Q: What does r2SCAN shifted to the HSE06 gap give for Rb2Cu3F8 in C2/m?
A: The long-wavelength refractive index is 1.44, the high-frequency dielectric constant is 2.08, the RI at 589 nm is 1.45, the long-wavelength refractive-index anisotropy is 0.059, the birefringence (λ = 589 nm) is 0.063 and the Abbe number (ν$_{d}$) is 70.